First-principles data

| Crystal | System | Theory | Remark | ²H quadrupole coupling constant magnitude C_Q averaged over the 8 sites where the ²H bonds to 1 Ga and 1 Zn [MHz] |
|---|---|---|---|---|
| amorphous Ga-Zn oxide (Ga:Zn = 5:1) | H on metal at an O vacancy holding one H (charge -1; with two electrons trapped on metals) | HSE06 on r2SCAN geometries | such values missed their lab check, which had only other elements; a learned potential made the glass; some sites include a lasting rearrangement of the glass | 0.067 |